B on Ga's site next to Fe on Ga's site in wurtzite GaN (P63mc) (charge -1, spin 2, about C1 symmetry, nucleus: Ga with 4 N at 1.91 to 2.00 Å, 3.09 Å from the atom with the most spin) was studied in r²SCAN on HSE06 geometries (remark: the isotropic part lacks core polarization; in a test radical the isotropic part was over 25% off the all-electron value), where its isotropic ⁶⁹Ga hyperfine coupling a equals 5.24 MHz and its axial ⁶⁹Ga hyperfine coupling b (A∥ = a + 2b) equals 0.61 MHz.